Calculated properties

| formula | theory | remark | static permittivity of the film's bulk crystal along the normal | electronic permittivity of the film's bulk crystal along the normal |
|---|---|---|---|---|
| MgF2(110) on a cubic TaN(100) substrate | r²SCAN+rVV10 | this method missed its lab check | 5.29 | 1.96 |
| I-42d SiO2(001), distorted by relaxation, on Fm-3m TaN(100) | r²SCAN+rVV10 | this method missed its lab check | 4.02 | 2.21 |
| YOF(01-12) on a body-centered cubic W(111) substrate | r²SCAN+rVV10 | this method missed its lab check | 12.1 | 3.31 |
| LaScO3(100) on a NiAl(110) substrate | r²SCAN+rVV10 | this method missed its lab check | 28.2 | 4.65 |
| trigonal Si3N4(10-10) on a WC(10-11) substrate | r²SCAN+rVV10 | this method missed its lab check | 7.84 | 4.07 |
| zinc-blende BN(110) on a body-centered cubic W(110) substrate | r²SCAN+rVV10 | this method missed its lab check | 6.94 | 4.47 |
| Fd-3m La2Zr2O7(110) on Pm-3m RuAl(110) | r²SCAN+rVV10 | this method missed its lab check | 28.1 | 4.48 |
| BaF2(111) on a ML WSe2 substrate | r²SCAN+rVV10 | this method missed its lab check | 7.33 | 2.30 |
| P41212 TeO2(110) on Im-3m Fe(110) | r²SCAN+rVV10 | this method missed its lab check | 21.1 | 5.02 |
| hexagonal BN(0001) on a ML GaSe substrate | r²SCAN+rVV10 | this method missed its lab check | 3.34 | 2.77 |
| LaOF(101) on a hexagonal Co(10-10) substrate | r²SCAN+rVV10 | this method missed its lab check | 13.5 | 3.42 |
| AlGaN2(100) on a WC(11-20) substrate | r²SCAN+rVV10 | this method missed its lab check | 8.63 | 4.74 |
| HfSiO4(101) on a ML WS2 substrate | r²SCAN+rVV10 | this method missed its lab check | 11.4 | 3.77 |
| HfO2(011) (Pbca) on a TiAl(101) substrate | r²SCAN+rVV10 | this method missed its lab check | 19.6 | 4.79 |
| Pmc21 ScAlN2(110) on Pm-3m FeCo(110) | r²SCAN+rVV10 | this method missed its lab check | 10.3 | 5.37 |
| SiO2(101) (P4_12_12) on a graphene substrate | r²SCAN+rVV10 | this method missed its lab check | 4.01 | 2.25 |